compound & case & theory & remark & result \\
\hline
amorphous Ta2O5 & Sc on Ta's site & DFT-HSE06 & this method failed its lab check; a learned potential made the glass & CTL standard deviation across sites, (0/-1), relative to E$_{VBM}$ 0.44 eV; CTL standard deviation across sites, (-1/-2), relative to E$_{VBM}$ 0.09 eV; CTL standard deviation across sites, (0/-2), relative to E$_{VBM}$ 0.26 eV \\
amorphous Si3N4 & Na on Si's site & DFT-HSE06 & this method failed its lab check in oxides; a learned potential made the glass & CTL standard deviation across sites, (-1/-2), relative to E$_{VBM}$ 0.76 eV; CTL standard deviation across sites, (-2/-3), relative to E$_{VBM}$ 0.48 eV; CTL standard deviation across sites, (-1/-3), relative to E$_{VBM}$ 0.61 eV \\